Computed values

At the r²SCAN level, Sr2Rh2Ge in C2/c shows a 450 nm reflectance of 47 %, a 550 nm reflectance of 53 %, a 633 nm reflectance of 52 % and a 650 nm reflectance of 52 %.
According to r²SCAN, Co8TiZr3 in R3m has a μ_0M_s of 0.58 T and a spin polarization at the Fermi level of 12 %.